MACE-MPA-0 (machine-learned potential) predicts that V3In in P4/mmm has a lowest Γ-point phonon frequency excluding acoustic modes (imaginary reported as negative) of 81.59 cm⁻¹.

MACE-MPA-0 (machine-learned potential) predicts that MnCu3Al2 in P4/mmm (remark: not the ground state) has a lowest Γ-point phonon frequency excluding acoustic modes (imaginary reported as negative) of 108.5 cm⁻¹.

HSE06 predicts that L12 Pd3Ti in Pm-3m (-2.4% biaxial strain parallel to (111)) has a lowest Γ-point phonon frequency excluding acoustic modes (imaginary reported as negative) of 122.9 cm⁻¹.

SevenNet-l3i5 (machine-learned potential) predicts that orthorhombic Pd4Hf3Si4 in Immm has a lowest Γ-point phonon frequency excluding acoustic modes (imaginary reported as negative) of 44.52 cm⁻¹.